Computed values

Task: estimate the DFT-PBEsol result for Ca2Sc3InO8 (No. 8).
Answer: formation energy referenced to the Cmcm phases of CaSc2O4 and CaIn2O4 10.14 meV/atom